Calculations on Hg2LiCsBr6 (C2/m) with r²SCAN+rVV10 yield an enthalpy of formation of -1.07 eV per atom. Calculations on TlCoCl3 (thallium cobalt trichloride) (P6_3/mmc) with r²SCAN+U yield a density ρ of 4.96 g cm⁻³ and an energy above the convex hull of competing phases of 16 meV per atom. Calculations on KFeO2 (Pna21) (element: Fe) with PBEsol+U+V (U and V by linear response) yield a maximum local magnetic moment (PBEsol+U+V) of 3.59 μB. With r2SCAN, we obtain for WTeO6 (R-3) a density ρ of 6.95 g cm⁻³, an energy above the convex hull of competing phases of 22 meV per atom and a cohesive energy per atom of 5.01 eV per atom. Calculations on Fe4BaCsAs4 (Cmmm) with r2SCAN yield an average volume per atom of 22.6 Å^3/atom. Calculations on MnMgF4 (P2_1/c) with r²SCAN+U yield an average volume per atom of 12.0 Å^3/atom. Calculations on Sr3MoO6 (R-3) with r2SCAN yield a density ρ of 4.74 g cm⁻³, an energy above the convex hull of competing phases of 27 meV per atom and a cohesive energy per atom of 5.65 eV per atom. Calculations on KFeBr4 (Pnma) with r²SCAN+rVV10 yield a largest atom-resolved magnetic moment of 3.77 μB, a μ_0M_s of 0.00 T and an energy advantage of parallel spin alignment over the best alternative arrangement of -8 meV per magnetic atom. With r2SCAN, we obtain for CrTi2C3 (Immm) a density ρ of 5.26 g cm⁻³, a cohesive energy per atom of 6.54 eV per atom and a DOS at EF of 0.355 per eV per atom. Calculations on TiYB4 (Pbam) with r2SCAN yield an average volume per atom of 10.6 Å^3/atom. Calculations on hexagonal GST-225 with r²SCAN+D4 yield a density ρ of 6.31 g cm⁻³. Experiment gives it a density of 6.35 g/cm³ (trigonal, single crystal, X-ray density). Calculations on Hg2P2Se6 (P-31c) with r²SCAN+rVV10 yield a first-step gravimetric O2 capacity of 8.5 %. Calculations on L21 AlCrMn2 (Fm-3m) with BEEF-vdW yield an enthalpy of formation of -0.16 eV per atom. Calculations on Os5LaB4 (P2/m) with PBE yield a total magnetic moment per atom of 0.00 μB/atom. With r2SCAN, we obtain for Nb3CeO9 (Cmmm) an average volume per atom of 13.9 Å^3/atom. With r²SCAN+U, we obtain for Mn2NiSbO6 (P1) a total magnetic moment per atom of 0.70 μB/atom. With r2SCAN, we obtain for Sr3Si2As4 (C2/c) an enthalpy of formation of -1.00 eV per atom. Calculations on CsPdGaSe3 (Cmcm) with r2SCAN yield a density ρ of 4.33 g cm⁻³, an energy above the convex hull of competing phases of 89 meV per atom and a cohesive energy per atom of 3.35 eV per atom. Calculations on CdCoH3 (Pm-3m) with r²SCAN linear response, mean field yield a linear-response MFA antiferromagnetic transition temperature T_N of 1320 K. With r²SCAN+rVV10, we obtain for Hf2HgSrO6 (R32) a total magnetic moment per atom of 0.00 μB/atom. With r²SCAN+rVV10, we obtain for 2H-niobium disulphide (P6_3/mmc) a density ρ of 4.44 g cm⁻³ and a DOS at EF of 0.47 per eV per atom. When it is measured, the density is 4.41 g/cm³ (hexagonal). With r2SCAN, we obtain for Li4B3N3Se2 (R32) an average volume per atom of 13.8 Å^3/atom. With r2SCAN, we obtain for GaOsRuFe (F-43m) a density ρ of 13.03 g cm⁻³, a cohesive energy per atom of 5.57 eV per atom and a DOS at EF of 0.662 per eV per atom. With r²SCAN+rVV10, we obtain for Ti2TaO6Br (Cmcm) (remark: or more) an electron effective mass in the heaviest direction of 50 m_e and a maximum eigenvalue of the hole effective-mass tensor of 50 m_e.